1. gaseous GeHF3, name: trifluorogermane: PBE0-D3(BJ)//ωB97X-D3(BJ) first vertical ionization energy 13.94 eV
2. gaseous Nb(NtBu)(NEt2)2, name: (tert-butylimido)bis(diethylamido)niobium: B2GP-PLYP-D3(BJ)//ωB97X-D3(BJ) (remark: not checked against measurements) first vertical ionization energy 5.74 eV, adiabatic ionization energy (rearranged cation) 5.26 eV, vertical electron affinity EA_v 0.28 eV, adiabatic electron affinity 0.41 eV, VDE (anion) 0.41 eV
3. gaseous CFCl3, name: trichlorofluoromethane: CCSD(T)//ωB97X-D3(BJ) first vertical ionization energy 11.79 eV
4. gaseous aniline: PBE0-D3(BJ)//ωB97X-D3(BJ) first vertical ionization energy 7.84 eV, ionization energy (adiabatic) 7.51 eV
5. gaseous Au(N2), name: (dinitrogen)gold: CCSD(T)//ωB97X-D3(BJ) (remark: not checked against measurements) first vertical ionization energy 9.04 eV, adiabatic ionization energy (rearranged cation) 8.11 eV, vertical electron affinity EA_v 2.28 eV, adiabatic electron affinity 2.31 eV, VDE (anion) 2.32 eV
6. gaseous Zr(NH2)(NMe2), name: amido(dimethylamido)zirconium: CCSD(T)//ωB97X-D3(BJ) (remark: not checked against measurements; a ground state's spin is unsure; not a one-electron transition, so may not be a spectrum's first strong band) first vertical ionization energy 6.01 eV
7. gaseous V(OH)4, name: tetrahydroxovanadium: ωB97M-V//ωB97X-D3(BJ) (remark: not checked against measurements; unsure, as CCSD(T) disagrees) first vertical ionization energy 8.87 eV
8. gaseous SiMe2(NHtBu), name: (tert-butylamido)dimethylsilicon: PBE0-D3(BJ)//ωB97X-D3(BJ) (remark: not checked against measurements) first vertical ionization energy 6.53 eV, ionization energy (adiabatic) 5.44 eV, vertical electron affinity EA_v 0.13 eV, adiabatic electron affinity 0.72 eV, VDE (anion) 1.49 eV
9. gaseous SbBr2, name: antimony dibromide: ωB97M-V//ωB97X-D3(BJ) (remark: not checked against measurements) first vertical ionization energy 8.23 eV, ionization energy (adiabatic) 8.15 eV, vertical electron affinity EA_v 1.78 eV
10. gaseous HfCp2Br, name: bromobis(cyclopentadienyl)hafnium: r2SCAN-D4//ωB97X-D3(BJ) (remark: not checked against measurements) first vertical ionization energy 6.04 eV, ionization energy (adiabatic) 6.00 eV, vertical electron affinity EA_v 0.25 eV, adiabatic electron affinity 0.51 eV, VDE (anion) 0.60 eV
11. gaseous MoO2(NH2), name: amidodioxomolybdenum: ωB97M-V//ωB97X-D3(BJ) (remark: not checked against measurements) first vertical ionization energy 8.91 eV, ionization energy (adiabatic) 8.61 eV, vertical electron affinity EA_v 1.51 eV, adiabatic electron affinity 1.71 eV, VDE (anion) 1.77 eV
12. gaseous Zr(CF3)(OMe)3, name: trimethoxo(trifluoromethyl)zirconium: PBE0-D3(BJ)//ωB97X-D3(BJ) (remark: not checked against measurements) first vertical ionization energy 9.53 eV, adiabatic ionization energy (rearranged cation) 8.67 eV, adiabatic electron affinity 0.26 eV, VDE (anion) 1.35 eV